[rev-vdW-DF2] the reaction RhCp(CO)2* + O* → RhCp(CO)* + CO2* on Rh(111) (remark: this method puts whole depositions too far uphill): reaction energy relative to isolated adsorbed species, without coadsorbate interactions = 0.34 eV
[optB88-vdW//rev-vdW-DF2] formation of Mo(OH)* and NH* from Mo(NH)(OH)* on the Mo/N-terminated (001) facet of β-phase Mo2N (remark: this method puts whole depositions too far uphill): reaction energy relative to isolated adsorbed species, without coadsorbate interactions = 0.74 eV
[optB88-vdW//rev-vdW-DF2] the reaction SiCH3* → CH3* + Si* on W(110) (remark: not checked against measurements): reaction energy relative to isolated adsorbed species, without coadsorbate interactions = 0.10 eV
[rev-vdW-DF2] decomposition of adsorbed Si(CH3)3(OH) to adsorbed Si(CH3)2(OH) and adsorbed CH3 on the Mo(110) surface (remark: not checked against measurements): reaction energy relative to isolated adsorbed species, without coadsorbate interactions = -0.97 eV